Simulation summary

| crystal | symmetry | theory | result |
|---|---|---|---|
| orthorhombic MgSn2Te3 | Fddd, No. 70 | r²SCAN+rVV10 | effective mass of electrons along the crystallographic a axis 0.17 mₑ; electron effective mass along the c axis 0.29 mₑ; conduction-band effective mass along b 0.32 mₑ |
| monoclinic AuGaSn3 | C2/c, No. 15 | r²SCAN | volume per atom 24 Å3/atom |